Simulation summary

Ni2Ir3Ge3 (Pbam) / PBEsol / compression modulus 193 GPa
N4NbSc3 (P6_3/mmc, no. 194) / r²SCAN / compression modulus 246 GPa
defect chalcopyrite zinc indium telluride / r2SCAN+rVV10 / compression modulus 32 GPa
AsGa2Ge2Te (P-3m1, no. 164) / r²SCAN / compression modulus 32 GPa
YFeSi (P4/nmm) / r²SCAN / compression modulus 94 GPa
Cu2Se3SiTeZn (Cm, no. 8) / r²SCAN / compression modulus 67 GPa
Al3N6Nd8 (P-3m1, no. 164) / r²SCAN / compression modulus 108 GPa
Al10CsNi16Te2 (P4/mmm, no. 123) / r²SCAN / compression modulus 92 GPa